{"formula": "otherwise Cl-passivated Si(001)-2×1 surface", "case": "reaction Si4H10(g) → Si2H5* + Si2H5* (dissociative adsorption) at the two atoms of one dimer (bare Si and bare Si), 2.36 nm² supercell", "xc": "rev-vdW-DF2//r2SCAN+rVV10", "remark": "not checked against measurements", "ΔE_ads before reaction (negative if bound) [eV]": -0.84, "reaction energy ΔE, separated reactants → product [eV]": -2.48}
{"formula": "SiO2(101) (α-cristobalite) with a surface hydroxyl density of 4.9 nm⁻² in the form of single silanols", "case": "etch step (*O)SiF3 + HF(g) → *OH + SiF4(g) (HF breaking the last Si-O back bond; once the site has reacted with 2 HF), 1.63 nm² supercell", "xc": "ωB97M-V//r2SCAN+rVV10 with a CCSD(T) cluster correction", "remark": "not checked against measurements", "adsorption energy of the reactant in the initial state, negative when bound [eV]": -0.60, "reaction energy ΔE = E(separated products) − E(separated reactants) [eV]": -0.05, "reaction energy from the separated reactants to the adsorbed products, before desorption [eV]": -0.33, "desorption energy of the volatile product [eV]": 0.27}